Compound  Symmetry  Theory  B_0 [GPa]
L11 PtCu  R-3m  GGA-PBEsol  230